{"formula": "LaAuBi₂", "sg": "P4/nmm, no. 129", "xc": "r2SCAN", "r2SCAN-calculated oxygen adsorption energy ΔE_O [eV]": -0.872, "r2SCAN-calculated adsorption energy E_ads for OOH [eV]": 2.25, "E_ads(O) − E_ads(OOH) (r²SCAN) [eV]": -3.12}
{"formula": "TiMn₂Al₅ (114) surface", "sg": "I4/mmm, no. 139", "xc": "r2SCAN", "r2SCAN-calculated oxygen adsorption energy ΔE_O [eV]": -1.957}